At the r2SCAN level, the (10-13) surface plane of Sr₂ZnGeSi₂ in P6₃/mmc, hexagonal shows a surface energy σ of 0.8 J m⁻².
At the r2SCAN level, the (023) surface plane of V₂Cr₂C₃ (vanadium chromium carbide) in Cmcm, orthorhombic shows a surface energy σ of 2.1 J m⁻².
According to r2SCAN, the (0001) surface plane of MnVTe₃ (manganese vanadium telluride) in P-31c, trigonal has a surface energy σ of 0.3 J m⁻².
At the r2SCAN level, the (110) surface plane of Sr₃B₂S₆ in C2/c, monoclinic shows a surface energy σ of 0.4 J m⁻².
At the r2SCAN level, the (30-2) surface plane of Pr-Sm-Sn compound Pr₂Sm₃Sn₄ in P2₁/c, monoclinic shows a surface energy σ of 1.0 J m⁻².
According to r2SCAN, the (01-18) surface of Ga2Zr5N3 in R-3m has a surface energy σ of 1.8 J m⁻².
According to r2SCAN+U, the (010) surface of Mn4O(PO4)2 in P21/c has a surface energy σ of 0.7 J m⁻².
According to r2SCAN, the (001) surface plane of Gd-Mg-Sn compound GdMgSn in I4/mmm, tetragonal has a surface energy σ of 0.8 J m⁻².
According to r2SCAN+rVV10, the (101) surface plane of HgSO₄·H₂O in Pna2₁, orthorhombic has a surface energy σ of 0.5 J m⁻².
At the r2SCAN level, the (40-1) surface plane of V₅Te₄ (vanadium telluride) in C2/m, monoclinic shows a surface energy σ of 0.3 J m⁻².
At the r2SCAN level, the (011) surface plane of Ca₃AlN₃ (calcium aluminum nitride) in P2₁/c, monoclinic shows a surface energy σ of 1.2 J m⁻².
According to r2SCAN+U, the (120) surface of HoAlO3 in Pnma has a surface energy σ of 1.9 J m⁻².
According to r2SCAN, the (001) surface plane of ScNi₂Si₂ (scandium nickel silicide) in I4/mmm, tetragonal (no spin) has a surface energy σ of 1.9 J m⁻².
According to r2SCAN+rVV10, the (100) surface plane of CaTh₃N₄ (calcium thorium nitride) in Pm-3m, cubic has a surface energy σ of 1.3 J m⁻².
According to r2SCAN, the (112) surface plane of TiAl3-type TaGa₃ has a surface energy σ of 1.2 J m⁻².
At the r2SCAN level, the (110) surface of marcasite-type OsP2 in Pnnm shows a surface energy σ of 2.1 J m⁻².
According to r2SCAN, the (010) surface plane of ZnBe₂Te₃ (zinc beryllium telluride) in Cc, monoclinic has a surface energy σ of 0.4 J m⁻².
According to r2SCAN, the (101) surface plane of barium calcium tungsten oxide in I4/m, tetragonal has a surface energy σ of 1.2 J m⁻².
According to r2SCAN, the (001) surface plane of MnGaGe (manganese gallium germanide) in P4/nmm, tetragonal has a surface energy σ of 1.1 J m⁻².
At the r2SCAN+rVV10 level, the (111) surface plane of tetraarsenic pentasulfide in P2₁/m, monoclinic shows a surface energy σ of 0.2 J m⁻².
According to r2SCAN, the (041) surface plane of ScGeTe₄ in Cmc2₁, orthorhombic has a surface energy σ of 0.1 J m⁻².
At the r2SCAN level, the (110) surface plane of Ga₂GeTe in I-42d, tetragonal shows a surface energy σ of 0.6 J m⁻².
According to r2SCAN+rVV10, the (100) surface plane of Th₃Sn₂N₂ (thorium tin nitride) in C2/m, monoclinic has a surface energy σ of 1.4 J m⁻².
According to r2SCAN, the (010) surface plane of Ti₃SnO₈ (titanium tin oxide) in Cmmm, orthorhombic has a surface energy σ of 0.7 J m⁻².